surface reaction CH₃CHCH₃_ads → CH₃CCH₃_ads + H_ads on NiSi(111), Ni/Si termination | r²SCAN+rVV10//rev-vdW-DF2 (remark: the same calculation in rev-vdW-DF2 missed its lab check; the barrier may be too low, as DFT didn't follow the whole path) | activation barrier from the adsorbed reactant: 1.48 eV
the reaction AlCpI* → Al(Cp)* + I* on Al/Co-terminated CoAl(110) | rev-vdW-DF2 (remark: this method missed its lab check; close to its periodic image, so may depend on the cell's size; an earlier saddle may be higher) | activation barrier from the adsorbed reactant: 0.33 eV
surface reaction cyclo[CCCH₂CH₂CCH(O)CH₂CH₂](ads) → cyclo[CCCH₂CH₂CH(O)CCHCH₂](ads) + H(ads) on Ir(211) | RPBE//rev-vdW-DF2 | activation barrier from the adsorbed reactant: 0.48 eV
reaction SiClI2* → SiClI* + I* on Si-terminated ZrSi2(021) (axes c < a < b) | optB88-vdW//rev-vdW-DF2 (remark: the same calculation in rev-vdW-DF2 missed its lab check) | activation barrier from the adsorbed reactant: 0.28 eV
bond-breaking step CH₂C(O)CHC(CH₂)O* → CH₂C(O)CHC(CH)O* + H* on nitrogen-precovered rhodium (111), 4.0 N nm⁻², 1.01 nm² cell | rev-vdW-DF2 (remark: this method missed its lab check on clean surfaces' barriers) | activation barrier from the adsorbed reactant: 1.26 eV | reverse activation barrier from the separately adsorbed products: 0.38 eV | energy of the transition state less that on the clean surface, both relative to the gas: 0.41 eV
decomposition of adsorbed Al(CH₃)₂ClI to adsorbed Al(CH₃)ClI and adsorbed CH₃ on Al/Sc-terminated Al₃Sc(111) | RPBE//rev-vdW-DF2 (remark: a lower path, on which other bonds change too, may exist; the saddle is mainly another motion than the bond's breaking) | activation barrier from the adsorbed reactant: 1.20 eV
scission of surface-bound Ru(C₂H₅)(CO) into surface-bound Ru(CO) and C₂H₅ on Ru(0001) | r²SCAN+rVV10//rev-vdW-DF2 (remark: the same calculation in rev-vdW-DF2 missed its lab check) | activation barrier from the adsorbed reactant: 0.60 eV
MoF₂* dissociation to MoF* + F* at the (110) surface of molybdenum | RPBE//rev-vdW-DF2 | activation barrier from the adsorbed reactant: 0.79 eV
reaction Mo(C6H6)* → Mo(cyclo[CCHCHCHCHCH])* + H* on Mo/N-terminated β-Mo2N(001) | rev-vdW-DF2 (remark: this method missed its lab check) | activation barrier from the adsorbed reactant: 0.73 eV
P2_ad → 2 P_ad step on the Si-terminated PtSi(011) slab (bulk cell with b < a < c) | optB88-vdW//rev-vdW-DF2 (remark: the same calculation in rev-vdW-DF2 missed its lab check) | activation barrier from the adsorbed reactant: 0.74 eV
H atom transfer from adsorbed CH₃OH to the Si-terminated Mo₃Si(110) surface, leaving CH₂OH* | rev-vdW-DF2 (remark: this method missed its lab check; the barrier may be too low, as DFT didn't follow the whole path) | activation barrier from the adsorbed reactant: 1.32 eV | energy of the transition state relative to the gas-phase reactant: 0.58 eV
SiHCl₂* dissociation to SiCl₂* + H* at the (110) surface of tungsten | RPBE//rev-vdW-DF2 (remark: further bonds break past the saddle) | activation barrier from the adsorbed reactant: 0.12 eV